r²SCAN gives LaAlO3 (C2/c) an energy of formation of -3.48 eV per atom. In the lab, LaAlO3 (perovskite, R-3c) shows a formation enthalpy of -1801.6 kJ/mol (298 K).